Computed values

Crystal  Space group  Method  Result
monoclinic AuTlCl4  #15  r2SCAN+rVV10  band centre from the valence band top (filled shells, Cl 3p) -1.99 eV
BaYCuS3  P21/m  r2SCAN meta-GGA  band centre from the valence band top (filled shells, S 3p) -3.12 eV
rhombohedral PbAg6Cl8  #148  r2SCAN meta-GGA  band centre from the valence band top (filled shells, Cl 3p) -2.80 eV
monoclinic CeBaNa2Se4  #10  r2SCAN+rVV10  band centre from the valence band top (filled shells, Se 4p) -1.29 eV
triclinic Bi3InK6  #2  r2SCAN+rVV10  band centre from the valence band top (filled shells, Bi 6s) -9.54 eV; electrons per atom (filled shells, Bi 6p) 4.4; band centre from the valence band top (filled shells, Bi 6p) -0.69 eV
monoclinic LuICl2  #12  r2SCAN+rVV10  band centre from the valence band top (filled shells, Cl 3p) -2.49 eV
rhombohedral CsCmS2  #166  r2SCAN+rVV10  band centre from the valence band top (filled shells, S 3p) -1.55 eV
orthorhombic CuTl2BrCl3  #65  r2SCAN+U+rVV10  band centre from the valence band top (filled shells, Br 4p) -2.06 eV; electrons per atom (filled shells, Cl 3p) 5.5; band centre from the valence band top (filled shells, Cl 3p) -2.36 eV